In5P3Sb2 (I-4m2), (100) surface, 8.7 Å film
functional: DFT (PBEsol)
mean nearest-neighbor separation: 2.592 Å
z_max − z_min of the slab's atomic positions: 7.992 Å
smallest interatomic separation: 2.511 Å

MgZnO2 (Cm), (010) surface, 6.6 Å film
functional: DFT (PBE)
mean nearest-neighbor separation: 1.925 Å
z_max − z_min of the slab's atomic positions: 5.031 Å
smallest interatomic separation: 1.879 Å

bcc tantalum, (111) facet, 4.7 Å thick
functional: DFT (PBEsol)
mean nearest-neighbor separation: 2.597 Å
z_max − z_min of the slab's atomic positions: 3.322 Å
smallest interatomic separation: 2.541 Å

orthorhombic HfSnO4 (Cmmm), (100) facet, 6.7 Å thick
functional: DFT (r2SCAN)
mean nearest-neighbor separation: 1.997 Å
z_max − z_min of the slab's atomic positions: 6.299 Å
smallest interatomic separation: 1.947 Å

PtGe2 (Pnnm), (010) surface, 9.3 Å film
functional: DFT (PBEsol)
mean nearest-neighbor separation: 2.477 Å
z_max − z_min of the slab's atomic positions: 7.801 Å
smallest interatomic separation: 2.442 Å

rhombohedral sodium ferrite (R-3m), (11-20) facet, 5.7 Å thick
functional: DFT (LDA)
mean nearest-neighbor separation: 1.952 Å
z_max − z_min of the slab's atomic positions: 4.801 Å
smallest interatomic separation: 1.814 Å

boron phosphide, thin film exposing the (110) face, approximately 10 Å thick, with Sb on the outermost P sites
functional: DFT (PBEsol)
mean nearest-neighbor separation: 1.957 Å
z_max − z_min of the atomic positions: 9.167 Å
shortest interatomic distance between a substituted site and the remainder of the film: 2.173 Å

Zr2N2S (P63/mmc), (11-20) surface, 3.6 Å film
functional: DFT (LDA)
mean nearest-neighbor separation: 2.114 Å
z_max − z_min of the slab's atomic positions: 2.260 Å
smallest interatomic separation: 1.996 Å

CaGa2 (P63/mmc), (10-10) surface, 7.7 Å film
functional: DFT (r2SCAN)
mean nearest-neighbor separation: 2.822 Å
z_max − z_min of the slab's atomic positions: 6.595 Å
smallest interatomic separation: 2.682 Å

α-germanium monosulfide, 2D slab, 1L
functional: rev-vdW-DF2
mean nearest-neighbor separation: 2.415 Å
z_max − z_min of the atomic positions: 2.577 Å
a-axis length: 3.676 Å
lattice parameter b: 4.320 Å

monoclinic ordered CoGe0.5Si0.5 (P21), (100) facet, 9.1 Å thick
functional: DFT (PBE)
mean nearest-neighbor separation: 2.335 Å
z_max − z_min of the slab's atomic positions: 7.769 Å
smallest interatomic separation: 2.281 Å

rhombohedral ordered In0.5Ga0.5N (R3m), (11-20) facet, 5.1 Å thick
functional: DFT (PBE)
mean nearest-neighbor separation: 1.952 Å
z_max − z_min of the slab's atomic positions: 3.697 Å
smallest interatomic separation: 1.869 Å

orthorhombic HfNiSi2 (Pmn21), (100) facet, 5.7 Å thick
functional: DFT (PBEsol)
mean nearest-neighbor separation: 2.425 Å
z_max − z_min of the slab's atomic positions: 4.138 Å
smallest interatomic separation: 2.285 Å

rhombohedral WPBr (R3m), 2D slab, layer count 5
functional: PBE+D3(BJ)
mean nearest-neighbor separation: 2.498 Å
z_max − z_min of the atomic positions: 28.10 Å
mean interlayer spacing ⟨d⟩: 6.162 Å

tetragonal W2Ni (I4/mmm), (001) facet, 8.3 Å thick
functional: DFT (PBEsol)
mean nearest-neighbor separation: 2.454 Å
z_max − z_min of the slab's atomic positions: 6.433 Å
smallest interatomic separation: 2.450 Å

hexagonal Si2CGe (P63mc), (10-10) facet, 5.9 Å thick
functional: DFT (PBEsol)
mean nearest-neighbor separation: 2.015 Å
z_max − z_min of the slab's atomic positions: 6.226 Å
smallest interatomic separation: 1.812 Å

tetragonal BaYAs (I4/mmm), (100) facet, 8.9 Å thick
functional: DFT (PBE)
mean nearest-neighbor separation: 3.089 Å
z_max − z_min of the slab's atomic positions: 11.65 Å
smallest interatomic separation: 2.779 Å

trigonal Hf3ZrS4Se4 (P3m1), 2D slab, 1L
functional: PBE+D3(BJ)
mean nearest-neighbor separation: 2.586 Å
z_max − z_min of the atomic positions: 3.034 Å
a-axis length: 7.365 Å

tetragonal BaMoS4 (I41/a), (001) facet, 4.1 Å thick
functional: DFT (r2SCAN)
mean nearest-neighbor separation: 2.353 Å
z_max − z_min of the slab's atomic positions: 2.551 Å
smallest interatomic separation: 2.193 Å

trigonal Ga2AlBAs4 (P3m1), (11-20) facet, 7.7 Å thick
functional: DFT (PBEsol)
mean nearest-neighbor separation: 2.279 Å
z_max − z_min of the slab's atomic positions: 6.592 Å
smallest interatomic separation: 2.011 Å

orthorhombic RuNbO4 (Cmmm), (100) facet, 6.5 Å thick
functional: DFT (PBEsol)
mean nearest-neighbor separation: 1.914 Å
z_max − z_min of the slab's atomic positions: 6.010 Å
smallest interatomic separation: 1.823 Å

cubic nickel oxide (Fm-3m), (110) facet, 4.3 Å thick
functional: DFT (LDA)
remark: doubtful
mean nearest-neighbor separation: 1.933 Å
z_max − z_min of the slab's atomic positions: 2.719 Å
smallest interatomic separation: 1.891 Å

Sn4S5TeSe2, 2D slab
functional: DFT (PBE)
mean nearest-neighbor separation: 2.649 Å
z_max − z_min of the atomic positions: 3.624 Å
a-axis length: 3.772 Å
lattice parameter b: 13.14 Å
average distance from Se to its 3 nearest neighbors: 2.721 Å
average distance from Te to its 3 nearest neighbors: 2.935 Å

B33 ZrNi (Cmcm), (001) facet, 6.1 Å thick
functional: DFT (PBE)
mean nearest-neighbor separation: 2.580 Å
z_max − z_min of the slab's atomic positions: 3.874 Å
smallest interatomic separation: 2.568 Å